First-principles data

compound, space group, system, method, magnetic-ion contribution to the states at the poorer edge of the DMFT gap (0 if there is no gap or a wide band sets it) [%]
Fe2IrPt, I4/mmm, "double counting: fixed, kelvin: 600", PBEsol+DMFT at 600 K with a fixed double counting, 0.0